titanium arsenide (TiAs) (#194), P = 2.5 GPa; DFT (PBEsol); mean atomic volume 16.5 A^3/atom
GaH2K (#63); HSE06 hybrid DFT; formation energy -0.25 eV atom⁻¹
HgBe4SSe4 (R3m); HSE06 hybrid DFT; computed electronic band gap 1.57 eV
AgAsCl6Cs (#5); optB88-vdW; mean atomic volume 32.8 A^3/atom
As2Mg2Sr (#164), under uniaxial strain of +1.5% in the [0001] direction; DFT (PBEsol); computed minimum direct band gap 1.460 eV
rock-salt PbTe (Fm-3m), +3.6% uniaxial strain along [111]; DFT (PBEsol); lowest zone-centre optic mode frequency (negative when imaginary) 21.50 cm⁻¹
InO2Ti4Zn (#187); vdW-DF3-opt1; density of states N(E) averaged over approximately EF ± 0.2 eV 0.665 states/eV per atom
IrPd (#187); SCAN+rVV10; density of states N(E) averaged over approximately EF ± 0.2 eV 1.532 states/eV per atom; Fermi velocity averaged over the Fermi surface 3.218 10⁵ m/s